Compound  Symmetry  Case  Functional  Remark  ³³S A-tensor eigenvalue with the smallest absolute value [MHz]  Sulfur-33 hyperfine interaction principal value of second-largest magnitude [MHz]  ³³S HFC tensor principal component (largest in magnitude) [MHz]
alpha-quartz SiO<sub>2</sub>  P3<sub>2</sub>21, No. 154  (Al<sub>Si</sub> + S<sub>O</sub>) complex, charge +2, spin 1/2, about C1 symmetry, nucleus: S with 1 O at 1.58 Å and 1 Si at 2.35 Å, part of the defect and with the most spin  HSE06  the isotropic part lacks core polarization  -42.3  -48.5  197
indium phosphide InP  -  (S<sub>P</sub> + V<sub>In</sub>) complex, charge 0, spin 1, about Cs symmetry, nucleus: S with 3 In at 2.54 to 2.55 Å, part of the defect, 4.33 Å from the atom with the most spin  HSE06  the ground state is unsure; the isotropic part lacks core polarization  0.23  0.47  1.25